Calculated properties

## AlCpI adsorbed on Al/Ni-terminated NiAl(110)
rev-vdW-DF2 results
remark: some starts fell apart, so it may be short-lived
shortest bond from adsorbate Al to surface Ni: 2.42 Å
shortest bond from adsorbate Al to surface Al: 2.83 Å
shortest bond from adsorbate I to surface Al: 2.91 Å
longest C-C bond length within the adsorbate: 1.46 Å
longest Al-C bond length within the adsorbate: 2.19 Å
Al-I bond length within the adsorbate: 2.82 Å

## amorphous Al2O3 with 7.2 OH per nm², reaction O-[C3H9Si]* + MoF6 → O-MoF5* + [C3H9Si]F at a full inhibitor layer of (dimethylamino)trimethylsilane (bound by SiMe3(NMe2) + H* → SiC3H9* + C2H7N; 2.7 per nm²), less one molecule per cell,, 1.11 nm² cell
HSE06-D3(BJ)//r2SCAN+rVV10 results
remark: not checked against measurements; one patch of a glass that a learned potential made; the slab has a lower form
reaction energy (from the separated reactants to the adsorbed products): -1.73 eV
reaction energy (from the separated reactants to the separated products): -1.24 eV

## hydroxylated wurtzite ZnO(0001) surface with a bridging OH density of 5.6 nm⁻², reaction O-H* + O-GaMe2* → (O)2GaMe* + CH4 (later ligand exchange; following O-H* + GaMe3 → O-GaMe2* + CH4; the grafted Ga is bonded to one O and one OH of the surface), in-plane supercell area 1.08 nm²
HSE06-D3(BJ)//r2SCAN+rVV10 results
remark: not checked against measurements; may be largely strain; the polar slab has an unscreened field
reaction energy (to the separated products): 0.50 eV
reaction energy (to the adsorbed products, before desorption): 0.18 eV
desorption energy of the gaseous product: 0.33 eV

## Hf substituting for one Sc atom at a depth of 4.9 Å in Al/Sc-terminated Al3Sc(111)
rev-vdW-DF2 results
remark: this method missed its lab check on pure metals
substitution energy (Hf taken from solid Hf, Sc returned to solid Sc): 0.19 eV

## gaseous CuCl(PF3), name: chloro(trifluorophosphine)copper
r2SCAN-D4//ωB97X-D3(BJ) results
remark: not checked against measurements
vertical ionization energy: 9.93 eV
vertical electron affinity: 0.31 eV
adiabatic electron affinity: 1.07 eV
anion vertical detachment energy: 3.60 eV

## splitting of surface-bound SiH2Cl2 into surface-bound SiHCl2 and H on the Ni/Si-terminated (111) face of NiSi already carrying 2.6 adsorbed silicon atoms per square nanometer, slab cell with a surface area of 1.16 nm²
harmonic transition-state theory on RPBE//rev-vdW-DF2 results
log10 of the backward rate constant in s⁻¹ (300 °C, per site at unit coverages): 1.6
log10 of the reaction probability per collision from the gas (300 °C): -10.4

## two-atom system of uncharged F and Ne in free space, b = 0 trajectory on the lowest electronic state found, as a function of relative translational energy
scalar-relativistic r2SCAN results
remark: not checked against measurements
distance of closest approach (at 1 eV): 1.638 Å
distance of closest approach (at 3 eV): 1.429 Å
distance of closest approach (at 10 eV): 1.187 Å
distance of closest approach (at 30 eV): 0.900 Å
distance of closest approach (at 100 eV): 0.645 Å
distance of closest approach (at 300 eV): 0.4656 Å

## monoclinic ZrO2 (P21/c), interstitial H, charge -1
DFT-r2SCAN results
Bader charge of O (one atom 2.6 Å from the defect's centre, the higher in value of 2 sorts there): -1.30 e
Bader charge of O (one atom 2.9 Å from the defect's centre): -1.31 e
Bader charge of Zr (one atom 3.1 Å from the defect's centre): 2.65 e
Bader charge of Zr (mean over 2 atoms 3.2 Å from the defect's centre): 2.66 e
Bader charge of O (one atom 3.6 Å from the defect's centre): -1.29 e
Bader charge of O (one atom 3.9 Å from the defect's centre): -1.35 e

## amorphous InGaZnO_x (In/Ga/Zn molar ratio 1/1/2), Ga atom (bonded to 4 O; 3.40 Å from the defect) at an O vacancy (charge +2; the missing O was bonded to 1 In, 1 Ga and 2 Zn; nearest metals Zn at 2.4 Å, Zn at 2.4 Å, Ga at 2.6 Å, Zn at 3.3 Å and Ga at 3.4 Å)
DFT-r2SCAN results
remark: not checked against measurements; a learned potential made the glass; includes a lasting rearrangement of the glass; without the cell's charged background, about 0.2 eV higher per unit of positive charge; with the core hole its sign may differ
initial-state Ga 1s binding-energy shift (relative to its element's mean in the defect-free film): 0.30 eV
initial-state Ga 1s binding-energy shift (relative to the same atom without the defect): -0.28 eV

## substitutional Cu at a site 4.0 Å below the Rh(110) surface
rev-vdW-DF2 results
height of Cu above the clean surface's top atoms: -3.93 Å
displacement of Cu from the lattice site: 0.02 Å
distance from Cu to the nearest Rh: 2.66 Å
Bader charge of Cu: 0.22 e
largest displacement of a host atom: 0.02 Å

## tetragonal Fe-doped PbTiO3 with the Fe_Ti–V_O pair sitting at its 180° (100) domain wall, a and b fixed to the SrTiO3 lattice, charge state +1, defect pair at (0.5, 0.5, 0.5) and (0, 0.5, 0.5) in the nonpolar parent cell, wall area 65 Å² per pair, wall kept planar during motion
r2SCAN+rVV10 results
remark: not checked against measurements; uncorrected for its images' field, which can attract the wall
barrier for the wall to step through the defect (easier direction): 0.085 eV
barrier for the wall to step through the defect (harder direction): 0.338 eV
highest overall climb for the wall to pass the defect (easier direction): 0.653 eV
highest overall climb for the wall to pass the defect (harder direction): 0.654 eV

## isolated slab with 6 metal-atom layers built from bulk P21/c HfO2 in the (-111) orientation, bare, doped with 2 N for O and 1 O vacancy per 44 Å² cell, dopants in the middle layers
one-shot HSE06 on r2SCAN+rVV10 orbitals and geometries results
remark: not checked against measurements; the k-mesh can miss a band edge
ionisation energy (face with the higher vacuum level): 7.61 eV
ionisation energy (face with the lower vacuum level): 7.32 eV
electron affinity (face with the higher vacuum level): 3.34 eV
electron affinity (face with the lower vacuum level): 3.04 eV
theoretical band gap (counting any surface states): 4.28 eV

## IrSi(011) slab with one Ni atom substituted at the Ir site 3.5 Å below its Si-terminated surface, crystal axes b, a, c in order of increasing length
RPBE on rescaled rev-vdW-DF2 geometries results
remark: the same calculation in rev-vdW-DF2 missed its lab check on pure metals
substitution energy (Ni taken from ferromagnetic solid Ni, Ir returned to solid Ir): 0.05 eV

## hydrogenated amorphous silicon carbide (SiC:H) with 42% H (modelled as Si40C44H60), reaction Si-CH3 + NH3 → Si-NH2 + CH4 of one molecule with one Si-CH3 bond, at one 1.88 Å bond picked as typical, with the attacked Si bonded to 4 C, and the leaving C to 3 H and 1 Si at angles of 106°, 108° and 120° to the bond
r2SCAN+rVV10 results
remark: not checked against measurements; the glass is a bond-switching model
energy of the molecule beside the bond before it reacts (relative to the free gas and the empty glass): -0.04 eV

## C (Fd-3m), Zn on C's site, charge -2, no free-carrier scattering
PBEsol (partly with r2SCAN force constants) + T-matrix and Boltzmann transport results
remark: the same calculation in r2SCAN missed its lab check on dopants that give free carriers; rough, as it's largely extrapolated to long waves; from a small supercell, whose images affect the defect strongly
lattice thermal conductivity at 300 K (1e21 defects/cm³): 170 W/(m K)

## β-Mo2N(001) surface reaction MoF2(ad) + H(ad) → MoF(ad) + HF(ad) (Mo/N termination)
RPBE//rev-vdW-DF2 results
activation barrier from the separately adsorbed reactants: 1.65 eV